- Fe4PdPt3 in Pmmm, #47: r²SCAN saturation magnetization 1.50 T, spin polarization at EF -58 %
- TlPb2YBr8 in P2/m, #10: r2SCAN with spin–orbit coupling spin splitting of the valence band 0.00 meV, valence-band spin-splitting strength αv 0.00 eV Å, SOC-induced conduction-band spin splitting 0.00 meV, SOC-induced spin-splitting parameter α (conduction band) 0.00 eV Å
- ReGa3 in P42/mnm, #136: r²SCAN Re-5d N(EF) per eV per Re atom 0.94, Ga-4s N(EF) per eV per Ga atom 0.036, Ga-4p N(EF) per eV per Ga atom 0.34
- K3Mg2HgF9 in P-3m1, #164: r2SCAN with spin–orbit coupling spin splitting of the valence band 0.00 meV, valence-band spin-splitting strength αv 0.00 eV Å, SOC-induced conduction-band spin splitting 0.00 meV, SOC-induced spin-splitting parameter α (conduction band) 0.00 eV Å
- CsLiOsH6 in Cm, #8: r²SCAN electron effective mass 0.40 mₑ
- Ba4RhAsBr2 in P2/m: r2SCAN+rVV10 average atomic basin volume of barium from Bader analysis 29.8 Å³, average atomic basin volume of rhodium from Bader analysis 39.5 Å³, average atomic basin volume of arsenic from Bader analysis 44.2 Å³, average atomic basin volume of bromine from Bader analysis 43.2 Å³
- C7H10N2O2 in P-1, #2: r2SCAN+rVV10 energy above hull (E_hull) 230 meV per atom, E_coh per atom 4.63 eV per atom, mass per unit volume 1.39 g/cm3
- MoCoIr2 in Amm2, #38: r²SCAN 4d-projected electron count per Mo site in the occupied bands 5.2, molybdenum 4d band centre (filled states only, Fermi level at zero) -3.56 eV, 3d-projected electron count per Co site in the occupied bands 7.7, cobalt 3d band centre (filled states only, Fermi level at zero) -2.54 eV, 5d-projected electron count per Ir site in the occupied bands 7.9, iridium 5d band centre (filled states only, Fermi level at zero) -3.96 eV